sphalerite (ZnS), point defect N_S, 1 in 16 | LDA | computed widest gap near the Fermi level 1.989 eV | computed gap between filled and empty levels 0.000 eV; vs observed: undoped ZnS (zincblende, F-43m): band gap = 3.66 eV (300 K, direct)